Computed values

Formula & Space group & Case & Method & Remark & Defect–dislocation binding energy for q = 0, positive for attraction [eV] \\
\hline
SiC & P63mc & substitutional Ge on the Si site at the Si-core vacancy-type Frank partial, 4H polytype, b = 1/4[0001], u = ⟨11-20⟩, stacking-fault plane (0001), lowest-energy core model found, linear defect density 1 per 12.3 Å & HSE06 on r2SCAN geometries & the same calculation in r2SCAN missed its lab check in Si & 0.41 \\